{"compound": "(10-11)-oriented hexagonal PtYP surface", "space_group": "P-6m2", "system": "Pt termination above Y and, on the other side, P termination above Y", "method": "r²SCAN", "mean surface energy [J/m²]": 1.22, "mean tensile surface stress averaged over directions [N/m]": 0.5}
{"compound": "wurtzite AlN", "system": "Mg_Al-Ca_Al", "method": "HSE", "remark": "shallow levels aren't counted", "highest stable charge [e]": 1, "lowest stable charge [e]": -2}
{"compound": "(010)-oriented orthorhombic Ir3Y2Si5 surface", "space_group": "Ibam", "system": "Si termination above Ir", "method": "r²SCAN", "outer atoms move out from slab middle (Si) [Å]": -0.31}
{"compound": "anatase (TiO2)", "system": "N_O-N_O", "method": "HSE", "remark": "N_O–N_O(+6) may not be converged; a level of N_O–N_O may be missing", "metastable transition level above valence band (+7/+6) [eV]": 0.37, "metastable transition level below conduction band (+7/+6) [eV]": 3.27, "metastable transition level above valence band (+6/+5) [eV]": 2.16, "metastable transition level below conduction band (+6/+5) [eV]": 1.49}
{"compound": "(100)-oriented tetragonal ZrOS surface", "system": "ZrOS termination above ZrOS, from the bulk band edges", "method": "HSE", "ionization potential [eV]": 6.42}
{"compound": "chalcopyrite GaAgS2", "space_group": "I-42d", "system": "point defect Co_Ga, at the allowed chemical potentials that minimize its formation energy", "method": "r2SCAN with HSE06 band edges", "formation energy with Fermi level at valence band top (charge +2) [eV]": 0.77, "formation energy with Fermi level at valence band top (charge +1) [eV]": 0.90, "formation energy with Fermi level at valence band top (charge 0) [eV]": 0.67, "formation energy with Fermi level at valence band top (charge -1) [eV]": 1.56, "formation energy with Fermi level at valence band top (charge -2) [eV]": 4.46}
{"compound": "bridgmanite (MgSiO3)", "system": "point defect P_Si", "method": "r2SCAN with HSE06 band edges", "zero phonon line (hole capture at charge -1) [eV]": 5.27, "relaxation energy (hole capture at charge -1) [eV]": 1.68, "mean phonon energy (hole capture at charge -1) [meV]": 86, "lower bound on the Huang Rhys factor (hole capture at charge -1)": 19.5, "classical barrier to nonradiative capture (hole capture at charge -1) [eV]": 1.92, "emission peak if radiative (hole capture at charge -1) [eV]": 3.59}
{"compound": "3R-GaAgO2", "system": "point defect H_i", "method": "DD-RSH-CAM", "transition level above valence band (+1/0) [eV]": 2.60, "transition level below conduction band (+1/0) [eV]": 0.04}
{"compound": "(10-10)-oriented trigonal MgCa2BaSi2O8 surface", "space_group": "P-3", "system": "a half layer of BaMg termination above O, from the bulk band edges", "method": "HSE", "ionization potential [eV]": 5.66}
{"compound": "monoclinic Ga2Te3", "space_group": "Cc", "system": "point defect Ga_i", "method": "DD-RSH-CAM", "transition level above valence band (+3/+1) [eV]": 0.46, "transition level below conduction band (+3/+1) [eV]": 1.03}
{"compound": "triclinic BaP8", "space_group": "P-1", "system": "point defect N_P, 2i site at (0.1, 0.38, 0.67), under the growth conditions most favorable for the defect", "method": "r2SCAN with HSE06 band edges", "formation energy with Fermi level at valence band top (charge +1) [eV]": 1.49, "formation energy with Fermi level at valence band top (charge 0) [eV]": 1.17, "formation energy with Fermi level at valence band top (charge -2) [eV]": 4.76}
{"compound": "Ge2TeSe", "space_group": "Pmc21", "system": "(100) surface, ending in GeSe over GeTe, from the bulk band edges", "method": "HSE", "ionization potential [eV]": 4.75}
{"compound": "K5AuP2", "space_group": "P63/mmc", "system": "P vacancy", "method": "HSE", "transition level above valence band (+1/0) [eV]": 1.14, "transition level below conduction band (+1/0) [eV]": 0.09}
{"compound": "SrIn2Se4", "space_group": "Fddd", "system": "Li on Sr's site, site 16f at 0.12 0.37 0.12, in the growth that favours it most", "method": "r2SCAN+rVV10 with HSE06 band edges", "remark": "further charges may be stable", "formation energy with Fermi level at valence band top (charge 0) [eV]": 1.54, "formation energy with Fermi level at valence band top (charge -1) [eV]": 2.06}
{"compound": "monoclinic AgGeSiP3", "space_group": "Cm", "system": "point defect P_Si", "method": "HSE", "transition level above valence band (0/-1) [eV]": 0.04, "transition level below conduction band (0/-1) [eV]": 0.27}
{"compound": "GaN", "system": "Ti migration by the interstitial mechanism, wurtzite, charge +2, unpaired electrons: 2", "method": "r²SCAN", "remark": "If the spin changes on the way, to 0 unpaired electrons, the barrier in r2SCAN could be as low as 1.26 eV; If the spin changes on the way, to 0 unpaired electrons, the barrier in HSE06 could be as low as 1.52 eV; this method missed its lab check", "migration barrier (within the (0 0 1) plane) [eV]": 1.94}
{"compound": "(010)-oriented orthorhombic Sn7Ti3O20 surface", "space_group": "Cmmm", "system": "5 O termination above Ti3Sn7O10, from the bulk band edges", "method": "r²SCAN", "ionization potential [eV]": 7.80}
{"compound": "cubic SnSr6O8", "space_group": "Fm-3m", "system": "point defect Sn_i", "method": "HSE", "remark": "further charges may be stable", "transition level above valence band (+4/+3) [eV]": 1.55, "transition level below conduction band (+4/+3) [eV]": 2.42, "transition level above valence band (+3/+2) [eV]": 1.61, "transition level below conduction band (+3/+2) [eV]": 2.36, "transition level above valence band (+2/0) [eV]": 3.56, "transition level below conduction band (+2/0) [eV]": 0.41}
{"compound": "trigonal Fe4SrBaO8", "space_group": "P-31m", "system": "point defect V_O (q = 0), 2c position, (x, y, z) = (1/3, 2/3, 0), oxygen-rich regime", "method": "r2SCAN+U", "formation energy [eV]": 3.22}
{"compound": "orthorhombic Bi2MgBa2", "space_group": "Cmc2_1", "system": "point defect V_Mg", "method": "r2SCAN+rVV10 with HSE06 band edges", "remark": "further charges may be stable", "unpaired electrons (charge -1)": 1, "unpaired electrons (charge -2)": 0.00}
{"compound": "(111)-oriented cubic Pt2Eu surface", "space_group": "Fd-3m", "system": "Pt termination above Eu", "method": "r²SCAN", "work function [eV]": 3.60}
{"compound": "Ca2MnTa2O8", "space_group": "C2/c", "system": "(001) surface, ending in half a plane of O over 2 O, O, Ca2MnTa2, O, 2 O, 2 O and 2 O, from the bulk band edges", "method": "r2SCAN+U", "ionization potential [eV]": 5.88}
{"compound": "monoclinic Ba2CaB2O6", "space_group": "C2/m", "system": "point defect Li_Ca", "method": "DD-RSH-CAM", "remark": "further charges may be stable", "transition level above valence band (0/-1) [eV]": 2.20, "transition level below conduction band (0/-1) [eV]": 5.62}
{"compound": "laurite (RuS2)", "system": "point defect N_S", "method": "r2SCAN with HSE06 band edges", "unpaired electrons (charge +1)": 0.00, "unpaired electrons (charge 0)": 1, "unpaired electrons (charge -1)": 0.00}